a learned potential, harmonic, on a structure that the potential relaxed and DFT didn't run on Sc2W3GeSi3 (space group Pnma), element: Ge finished: frequency of the softest zone-centre optic mode with a machine-learning interatomic potential (negative when imaginary) = 64 cm^-1, ML-potential frequency of the top Gamma-point phonon excluding the LO shift = 438 cm^-1, phonon ω_min over cell-doubling q (ML potential, < 0 if imaginary) = 40 cm^-1, MLIP minimum phonon frequency ω_min (negative if imaginary, otherwise 0) = 0 cm^-1, MLIP maximum phonon frequency = 439 cm^-1, first moment of the normalised phonon DOS from a machine-learned potential = 240 cm^-1